First-principles data

| crystal | symmetry | functional | result |
|---|---|---|---|
| FeSb2Sc3Zr3 | P-62m, No. 189 | r²SCAN | plasma frequency 1.88 eV; rms Fermi velocity 2.42 ×10⁵ m/s; resistivity times mean free path 37.3 ×10⁻¹⁶ Ω m²; lowest plasma frequency 1.32 eV; highest plasma frequency 2.67 eV; resistivity times mean free path along best axis 19.7 ×10⁻¹⁶ Ω m² |
| CGe2La2Ru2 | C2/m, No. 12 | r²SCAN | absorption of a small sphere in water (400 to 700 nm) 13 μm²/μm³; absorption of a small sphere in water (700 to 1350 nm) 6.2 μm²/μm³ |